Task: estimate the DFT (LDA) result for tetragonal Sn3CuO4 in P4mm, #99 (under biaxial strain of -1.6% in the (100) plane) (remark: doubtful: the run may have ended in a false, metastable or unconverged electronic or spin state).
Answer: net magnetization 0.04 μB/atom

Task: estimate the optB88-vdW result for orthorhombic CoAuAg2 in Pmm2, #25.
Answer: net magnetization 0.44 μB/atom

Q: What does DFT-r2SCAN give for tetragonal Sr5Fe2WO10 in I4/mmm, #139?
A: The net magnetization is 0.00 μB/atom.

Q: What does DFT (LDA) give for Ti3VO8 in Cm (+1% biaxial strain in the (001) plane)?
A: The net magnetization is 0.08 μB/atom.